compound & case & theory & remark & result \\
\hline
low-density amorphous structure of InGaZnO4 at 5.24 grams per cubic centimetre & Ga atom (with a share of the trapped electrons; neighbours O at 1.90, 1.91 and 2.06 Å; nearest metal Zn at 2.50 Å; 1.68 Å from the defect) at an O vacancy (charge 0; the missing O was bonded to 2 Ga and 1 Zn; nearest metals Zn at 1.4 Å, Ga at 1.7 Å, Ga at 2.8 Å, Ga at 3.6 Å and In at 3.7 Å) & HSE06 ΔSCF on r2SCAN geometries & not checked against measurements; a learned potential made the glass & EB(Ga 2p) − ⟨EB(Ga 2p, defect-free film)⟩ -0.41 eV \\
In-Ga-Zn oxide (amorphous, 1:1:2 metal atomic ratio) & Ga atom (with a share of the trapped electrons; neighbours O at 1.86, 1.92 and 1.95 Å; nearest metal Zn at 2.41 Å; 3.28 Å from the defect) at interstitial H (charge -1; as a hydroxyl; nearest metals Zn at 2.3 Å, Zn at 2.3 Å, Ga at 2.5 Å, Ga at 2.8 Å and In at 3.0 Å) & HSE06 ΔSCF on r2SCAN geometries & not checked against measurements; a learned potential made the glass; metals trap two of the electrons, and in HSE06 such forms are almost never as stable as charge +1; without the cell's charged background, about 0.2 eV higher per unit of positive charge & EB(Ga 2p) − ⟨EB(Ga 2p, defect-free film)⟩ -0.56 eV \\
amorphous form of Ga2O3 & Ga atom (with a share of the trapped electrons; neighbours O at 1.89, 1.98, 2.03 and 2.04 Å; nearest metal Ga at 2.45 Å; 1.5 Å from the defect) at an O vacancy (charge 0; the missing O was bonded to 3 Ga; nearest metals Ga at 1.4 Å, Ga at 1.5 Å, Ga at 2.3 Å, Ga at 3.2 Å and Ga at 3.6 Å) & HSE06 ΔSCF on r2SCAN geometries & not checked against measurements; a learned potential made the glass & EB(Ga 2p) − ⟨EB(Ga 2p, defect-free film)⟩ -0.99 eV \\
α-quartz SiO2 & complex formed by H at an interstitial site and a Ga-for-Si substitution, charge 0, atom: Ga with 4 O at 1.77 to 1.99 Å, part of the defect & PBEsol ΔSCF on r2SCAN geometries & such values missed their lab check, which had only other elements & ΔEB(Ga 2p) relative to Ga_Si (q = -1) 1.69 eV \\
In-Ga-Zn oxide (amorphous, 1:2:1 metal atomic ratio) & Ga atom (neighbours O at 1.82, 1.83, 1.91 and 1.94 Å; nearest metal Zn at 3.16 Å), pristine, quenched model 4 & HSE06 ΔSCF on r2SCAN geometries & not checked against measurements; a learned potential made the glass & EB(Ga 2p) − ⟨EB(Ga 2p, defect-free film)⟩ 0.33 eV \\
In-Ga-Zn oxide (amorphous, 2:2:1 metal atomic ratio) & Ga atom (neighbours O at 1.80, 1.83, 1.87 and 1.93 Å; nearest metal Ga at 3.05 Å; 2.4 Å from the defect) at interstitial H (charge +1; as a hydroxyl; nearest metals Ga at 2.4 Å, Zn at 2.6 Å, In at 2.7 Å, Ga at 2.8 Å and In at 2.9 Å) & HSE06 ΔSCF on r2SCAN geometries & not checked against measurements; a learned potential made the glass; without the cell's charged background, about 0.2 eV higher per unit of positive charge & EB(Ga 2p) − ⟨EB(Ga 2p, defect-free film)⟩ 0.33 eV \\
amorphous In-Ga-Zn oxide (In:Ga:Zn = 4:2:3) & Ga atom (with a share of the trapped electrons; neighbours O at 1.87, 1.94, 1.97 and 2.32 Å; nearest metal In at 2.78 Å; 1.45 Å from the defect) at an O vacancy (charge 0; the missing O was bonded to 2 In and 1 Ga; nearest metals Ga at 1.4 Å, In at 1.8 Å, In at 2.3 Å, Zn at 2.7 Å and Zn at 3.4 Å) & HSE06 ΔSCF on r2SCAN geometries & not checked against measurements; a learned potential made the glass & EB(Ga 2p) − ⟨EB(Ga 2p, defect-free film)⟩ -0.45 eV \\
In-Ga-Zn oxide (amorphous, 5:1:6 metal atomic ratio) & Ga atom (with a share of the trapped electrons; neighbours O at 1.85, 1.87 and 1.93 Å; nearest metal In at 2.70 Å; 1.64 Å from the defect) at an O vacancy (charge 0; the missing O was bonded to 2 In, 1 Ga and 1 Zn; nearest metals Ga at 1.6 Å, In at 1.8 Å, Zn at 2.3 Å, In at 2.7 Å and In at 3.5 Å) & HSE06 ΔSCF on r2SCAN geometries & not checked against measurements; a learned potential made the glass & EB(Ga 2p) − ⟨EB(Ga 2p, defect-free film)⟩ -0.52 eV \\